Simulation summary

At the HSE06 with spin-orbit coupling where it matters, at 300 K level, BeLiP (#129) shows a density-of-states mass of the electrons in HSE06 of 0.42 mₑ.

According to HSE06 with spin-orbit coupling where it matters, at 300 K, SbTeI (#62) (carriers: electrons) has a density-of-states mass of the electrons in HSE06 of 1.14 mₑ.

At the HSE06 with spin-orbit coupling where it matters, at 300 K level, GaGeSe (#164) shows a density-of-states mass of the electrons in HSE06 of 0.11 mₑ.

At the HSE06 with spin-orbit coupling where it matters, at 300 K level, In2BaP2 (#194) (carriers: electrons) shows a density-of-states mass of the electrons in HSE06 of 0.16 mₑ.